monoclinic V2MgO6 (C2/m, no. 12), Sn_V, 1 out of 12 by DFT-PBEsol => total spin moment per cell 1 Bohr magnetons, maximum local spin moment 0.526 Bohr magnetons
TaPt2SSe5 (P3m1), neutral Pt vacancy (next to 3 S and 3 Se), 36-atom cell, from the pure elements by r2SCAN+SOC (remark: doubtful: it includes the strain energy of another functional's geometry) => formation enthalpy 4.0 eV